Calculated properties

We ran rVV10 on the point defect $\mathrm{Va_{Mo}}^{0}$ (site 2 of 3) in Mo$_3$VS$_6$Se$_2$ (space group P3m1) (simulation box of 36 atoms) and found that its density of states within about 0.4 eV of the Fermi level is 0.370 states/eV per atom, its spin polarisation near the Fermi level is -14.74 %, its net spin moment of the cell is 2.487 μB and its largest spin moment on one atom is 0.767 μB. When V6RhGa (space group Pm-3) is calculated with optB88-vdW, the density of states within about 0.4 eV of the Fermi level is 1.153 states/eV per atom. When the point defect $\mathrm{Vac_{Mg}}^{0}$ (9-fold site) in Mg$_4$La$_3$Sc (space group P4/mmm) (simulation box of 32 atoms) is calculated with DFT-PBEsol, the density of states within about 0.4 eV of the Fermi level is 1.112 states/eV per atom. When LaAlGe$_2$ (space group P$\bar{3}$m1) is calculated with LDA (VWN), the density of states within about 0.4 eV of the Fermi level is 0.368 states/eV per atom. When Mg$_8$Pd$_2$Sn$_3$ (space group Cmmm) is calculated with DFT-HSE06, the density of states within about 0.4 eV of the Fermi level is 0.270 states/eV per atom. We ran DFT-PBEsol on CoIn$_2$Te$_4$ (space group C2) and found that its density of states within about 0.4 eV of the Fermi level is 0.543 states/eV per atom, its spin polarisation near the Fermi level is -39.59 % and its largest spin moment on one atom is 1.791 μB. We ran optPBE-vdW on Sr8ZnBi5 (space group I-4) and found that its density of states within about 0.4 eV of the Fermi level is 0.412 states/eV per atom. We ran DFT-PBEsol on Ti4Ga2AlGe5 (space group C2) and found that its density of states within about 0.4 eV of the Fermi level is 0.454 states/eV per atom. We ran DFT-PBEsol on the point defect $\mathrm{Vac_{Rh}}^{0}$ (next to 4 Mg, 6 Rh and 4 Ti) in MgTi$_2$Rh$_3$ (space group P4/mmm) (simulation box of 24 atoms) and found that its density of states within about 0.4 eV of the Fermi level is 0.794 states/eV per atom. When the point defect $\mathrm{Si_{O}}$ in rutile vanadium(IV) oxide (1 out of 16) is calculated with DFT-PBEsol, the density of states within about 0.4 eV of the Fermi level is 0.476 states/eV per atom, the spin polarisation near the Fermi level is 73.89 %, the net spin moment of the cell is 12 μB and the largest spin moment on one atom is 1.421 μB. When Pd substituting for Pt in Mg2Sc3Pt3 (space group P63/mcm) (1 in 12) is calculated with DFT-r2SCAN, the density of states within about 0.4 eV of the Fermi level is 0.657 states/eV per atom. We ran DFT-HSE06 on the point defect $\mathrm{Ge_{In}}$ in Hf$_3$Zr$_3$In (space group P6$_3$/m) (1 out of 4) and found that its density of states within about 0.4 eV of the Fermi level is 0.648 states/eV per atom. When ZrRu17 (space group C2/m) (middle pair) is calculated with DFT-PBEsol, the density of states within about 0.4 eV of the Fermi level is 0.869 states/eV per atom. We ran DFT (LDA) on the point defect $\mathrm{Va_{N}}^{0}$ (site 3 of 5) in Zr$_5$V$_2$C$_2$N$_5$ (space group P1) (simulation box of 28 atoms) (remark: doubtful: the cells may differ in a second way, such as a distortion that only some of them made, so their differences needn't come from the stated change) and found that its density of states within about 0.4 eV of the Fermi level is 0.383 states/eV per atom. When the point defect $\mathrm{Vac_{Zr}}^{0}$ in ZrNb$_2$N$_3$ (space group R32) (simulation box of 48 atoms) is calculated with HSE12, the density of states within about 0.4 eV of the Fermi level is 0.227 states/eV per atom. We ran DFT-PBEsol on Sn substituting for V in D022 VPt3 (space group I4/mmm) (1 in 9) and found that its density of states within about 0.4 eV of the Fermi level is 0.925 states/eV per atom, its spin polarisation near the Fermi level is 8.88 % and its largest spin moment on one atom is 0.401 μB. We ran r²SCAN+D3(BJ)-ATM on ScGe$_2$ (scandium digermanide) (space group C2/c) and found that its density of states within about 0.4 eV of the Fermi level is 0.381 states/eV per atom. When the point defect $\mathrm{Sb_{Bi}}$ in Pt$_2$BiTe$_3$ (space group P$\bar{3}$m1) (1 out of 6) is calculated with mBEEF, the density of states within about 0.4 eV of the Fermi level is 0.405 states/eV per atom. When Ge5Si4C (space group Cm) is calculated with BEEF-vdW, the density of states within about 0.4 eV of the Fermi level is 0.069 states/eV per atom. When the point defect $\mathrm{Vac_{Zn}}^{0}$ (site 2 of 2) in Ag$_{12}$Zn$_3$Al (space group P4/mmm) (simulation box of 32 atoms) is calculated with DFT-r2SCAN, the density of states within about 0.4 eV of the Fermi level is 0.280 states/eV per atom. We ran DFT-PBEsol on the point defect $\mathrm{Ga_{Zn}}^{0}$ (site 2 of 2) in MgIr$_4$Zn$_2$Ga (space group P4/mmm) (simulation box of 32 atoms) and found that its density of states within about 0.4 eV of the Fermi level is 0.515 states/eV per atom. When VCu$_5$ (space group P2/m) is calculated with optPBE-vdW, the density of states within about 0.4 eV of the Fermi level is 0.719 states/eV per atom, the spin polarisation near the Fermi level is 25.47 % and the largest spin moment on one atom is 1.771 μB. When the point defect $\mathrm{Ag_{Pd}}$ in Ca$_2$PtPdSn$_4$ (space group Amm2) (1 out of 4) is calculated with DFT-HSE06, the density of states within about 0.4 eV of the Fermi level is 0.278 states/eV per atom. We ran DFT-HSE06 on the point defect $\mathrm{Li_{Ga}}$ (site 1 of 2) in MgGa$_3$ (space group I4/mmm) (6.67% Li substitution) and found that its density of states within about 0.4 eV of the Fermi level is 0.320 states/eV per atom.